Simulation summary

amorphous SiO2 surface bearing 4.1 OH groups per nm², (2,4-dimethylpentadienyl)(ethylcyclopentadienyl)ruthenium adsorbed on a full inhibitor layer of trimethoxy(propyl)silane (bound by Si(nPr)(OMe)3 + H* → SiC5H13O2* + CH4O; 2.8 per nm²), less one molecule per cell,, 1.45 nm² cell, gas at 10 Pa
functional: transition-state theory on ωB97M-V//r2SCAN+rVV10
remark: not checked against measurements; one patch of a glass that a learned potential made; the slab has a lower form; with estimated vibrations
log10 of the equilibrium fractional coverage by the intact molecule, ignoring reactions (250 °C): -5.6

clean Ru(0001), H2 adsorbed on a full inhibitor layer of acetylacetone (enol) (bound by Hacac → C5H7O2* + ½ H2; 2.5 per nm²), 1.57 nm² cell, gas at 10 Pa
functional: transition-state theory on rev-vdW-DF2//r2SCAN+rVV10
remark: r2SCAN+rVV10 missed its lab check on layers' densities and losses; the adsorbed molecule has a nearly broken bond
log10 of the equilibrium fractional coverage by the intact molecule, ignoring reactions (250 °C): -7.5

clean W(110), ZrCl4 adsorbed on a full inhibitor layer of (dimethylamino)trimethylsilane (bound by SiMe3(NMe2) → SiC5H14N* + ½ H2; 2.0 per nm²), 1.48 nm² cell, gas at 10 Pa
functional: transition-state theory on optB88-vdW//r2SCAN+rVV10
remark: not checked against measurements; the inhibitors move aside, over an unknown barrier; with estimated vibrations
log10 of the equilibrium fractional coverage by the intact molecule, ignoring reactions (250 °C): -0.2

native copper oxide modeled as Cu2O(100) with 5.6 bridging OH nm⁻², MoCl5 adsorbed on a full inhibitor layer of ethanol (bound by EtOH + OH* → C2H5O* + H2O; 5.6 per nm²), less one molecule per cell,, 1.43 nm² cell, gas at 10 Pa
functional: transition-state theory on HSE06-D3(BJ)//r2SCAN+rVV10
remark: not checked against measurements; with estimated vibrations
log10 of the equilibrium fractional coverage by the intact molecule, ignoring reactions (400 °C): -0.5

a-Si2N2O (NH2: 1.7 nm⁻², OH: 3.4 nm⁻², NH: 3.4 nm⁻²), MoO2Cl2 adsorbed on a full inhibitor layer of (dimethylamino)trimethylsilane (bound by SiMe3(NMe2) + H* → SiC3H9* + C2H7N; 2.5 per nm²), 1.18 nm² cell, gas at 10 Pa
functional: transition-state theory on r2SCAN+rVV10
remark: not checked against measurements; one patch of a glass that a learned potential made; the slab has a lower form; with estimated vibrations
log10 of the equilibrium fractional coverage by the intact molecule, ignoring reactions (400 °C): -9.9

clean Cu(111), benzenethiol adsorbed, 0.88 nm² cell, gas at 10 Pa
functional: transition-state theory on optB88-vdW//r2SCAN+rVV10
remark: not checked against measurements
log10 of the equilibrium fractional coverage by the intact molecule, ignoring reactions (250 °C): -4.4

amorphous HfO2 with 6.7 OH per nm², dimethylbis(methylcyclopentadienyl)hafnium adsorbed on a full inhibitor layer of butanethiol (bound by BuSH + OH* → C4H9S* + H2O; 3.3 per nm²), less one molecule per cell,, 1.19 nm² cell, gas at 10 Pa
functional: transition-state theory on r2SCAN+rVV10
remark: not checked against measurements; one patch of a glass that a learned potential made; with estimated vibrations
log10 of the equilibrium fractional coverage by the intact molecule, ignoring reactions (250 °C): -7.0

amorphous Si3N4 with 4.3 NH2 and 4.3 NH per nm², (cyclopentadienyl)tris(dimethylamido)hafnium adsorbed on a full inhibitor layer of acetic acid (bound by AcOH + NH2* → C2H3O2* + NH3; 4.3 per nm²), 1.16 nm² cell, gas at 10 Pa
functional: transition-state theory on optB88-vdW//r2SCAN+rVV10
remark: not checked against measurements; one patch of a glass that a learned potential made; the slab has a lower form; with estimated vibrations
log10 of the equilibrium fractional coverage by the intact molecule, ignoring reactions (250 °C): -5.2

2×1 reconstruction of Si(100) with one OH and one H coadsorbed on each dimer and OH at the same end of every dimer in a row, aniline adsorbed, 1.18 nm² cell, gas at 10 Pa
functional: transition-state theory on r2SCAN+rVV10
remark: not checked against measurements
log10 of the equilibrium fractional coverage by the intact molecule, ignoring reactions (250 °C): -7.0

clean TiN(100), tricarbonyl(1,3-cyclohexadiene)ruthenium adsorbed on a full inhibitor layer of acetic acid (bound by AcOH → C2H3O2* + ½ H2; 5.6 per nm²), 1.78 nm² cell, gas at 10 Pa
functional: transition-state theory on optB88-vdW//r2SCAN+rVV10
remark: not checked against measurements; its electronic state is in doubt; with estimated vibrations
log10 of the equilibrium fractional coverage by the intact molecule, ignoring reactions (250 °C): -9.8

amorphous Al2O3 surface bearing 7.2 OH groups per nm², dicarbonyl(methylcyclopentadienyl)(nitrosyl)molybdenum adsorbed on a full inhibitor layer of acetic acid (bound by AcOH + OH* → C2H3O2* + H2O; 5.4 per nm²), less one molecule per cell,, 1.11 nm² cell, gas at 10 Pa
functional: transition-state theory on ωB97M-V//r2SCAN+rVV10
remark: not checked against measurements; one patch of a glass that a learned potential made; the reference layer relaxed to a lower form; the slab has a lower form; with estimated vibrations
log10 of the equilibrium fractional coverage by the intact molecule, ignoring reactions (250 °C): -4.6

clean Mo(110), octylphosphonic acid adsorbed, 1.54 nm² cell, gas at 10 Pa
functional: transition-state theory on r2SCAN+rVV10
remark: crowded by its periodic images
log10 of the equilibrium fractional coverage by the intact molecule, ignoring reactions (250 °C): 0.0

amorphous WO3 with an OH density of 4.1 nm⁻², as a model of native W oxide, HfCl4 adsorbed on a full inhibitor layer of (dimethylamino)trimethylsilane (bound by SiMe3(NMe2) + H* → SiC3H9* + C2H7N; 2.7 per nm²), less one molecule per cell,, 1.46 nm² cell, gas at 10 Pa
functional: transition-state theory on rev-vdW-DF2//r2SCAN+rVV10
remark: not checked against measurements; one patch of a glass that a learned potential made; with estimated vibrations
log10 of the equilibrium fractional coverage by the intact molecule, ignoring reactions (250 °C): -5.1

clean Pt(111), MoO2Cl2 adsorbed on a full inhibitor layer of bis(dimethylamino)dimethylsilane (bound by SiMe2(NMe2)2 → SiC6H17N2* + ½ H2; 1.2 per nm²), 1.67 nm² cell, gas at 10 Pa
functional: transition-state theory on rev-vdW-DF2//r2SCAN+rVV10
remark: not checked against measurements; with estimated vibrations
log10 of the equilibrium fractional coverage by the intact molecule, ignoring reactions (400 °C): -4.2

amorphous TiO2 with 4.1 OH per nm², methoxo(methyl)bis(methylcyclopentadienyl)hafnium adsorbed, 1.46 nm² cell, gas at 10 Pa
functional: transition-state theory on r2SCAN+rVV10
remark: not checked against measurements; one patch of a glass that a learned potential made
log10 of the equilibrium fractional coverage by the intact molecule, ignoring reactions (250 °C): -3.5

hydroxylated monoclinic ZrO2(-111), with 4.5 bridging OH per nm², MoO2Cl2 adsorbed, 1.33 nm² cell, gas at 10 Pa
functional: transition-state theory on optB88-vdW//r2SCAN+rVV10
remark: not checked against measurements; includes a rearrangement of the surface
log10 of the equilibrium fractional coverage by the intact molecule, ignoring reactions (250 °C): 0.0

Mo native oxide, modeled as a-MoO3 with 4.1 OH/nm², MoO2Cl2 adsorbed on a full inhibitor layer of 3-hexyne (bound by hexyne + H* → C6H11*; 2.7 per nm²), 1.46 nm² cell, gas at 10 Pa
functional: transition-state theory on rev-vdW-DF2//r2SCAN+rVV10
remark: not checked against measurements; one patch of a glass that a learned potential made; with estimated vibrations
log10 of the equilibrium fractional coverage by the intact molecule, ignoring reactions (400 °C): -10.1